DFT results

Crystal  Case  Functional  Remark  Result
α-cristobalite SiO₂(101) slab terminated by 4.9 single Si–OH groups per nm² of surface  etch step (*O)3SnF + H2O(g) → (*O)2SnF(OH)···*OH (H2O adding across the Sn-O back bond; Sn in place of the reacting Si atom), A_cell = 1.63 nm²  HSE06-D3(BJ)//r2SCAN+rVV10 with a CCSD(T) cluster correction  not checked against measurements  initial-state adsorption energy Ead (negative for binding) -0.87 eV; energy change on forming the product from the separated reactants -0.54 eV
InGaZnO₄ quenched into the amorphous state at 270 K ps⁻¹  O atom (bonded to 3 Ga; 2.93 Å from the defect) at an O vacancy (charge +2; the missing O was bonded to 1 Ga and 2 Zn; nearest metals Zn at 2.2 Å, Zn at 2.4 Å, Ga at 2.5 Å, Ga at 2.7 Å and Ga at 2.7 Å)  LAK on r2SCAN geometries  such values missed their lab check; a learned potential made the glass; includes a lasting rearrangement of the glass  C_Q (e²qQ/h) of ¹⁷O 6.18 MHz